{"compound": "monoclinic AsPS3", "space_group": "P21/c, no. 14", "system": "freestanding sheet, thickness 1 layer", "method": "r²SCAN+D4", "conduction band minimum below the vacuum level [eV]": 3.68}
{"compound": "CaPbF4", "space_group": "P21/m", "system": "(010) surface, 5.6 Å film", "method": "HSE06@PBE", "conduction band minimum below the vacuum level [eV]": 1.39}
{"compound": "rhombohedral KLuF4 (potassium lutetium tetrafluoride)", "space_group": "R-3m, no. 166", "system": "(11-20) facet, 7.8-Å-thick slab", "method": "DFT (PBE)", "conduction band minimum below the vacuum level [eV]": 1.32}
{"compound": "rhombohedral Ga2SeS", "space_group": "R3m, no. 160", "system": "freestanding sheet, thickness 1 layer", "method": "HSE06@PBE", "remark": "doubtful", "conduction band minimum below the vacuum level [eV]": 3.62}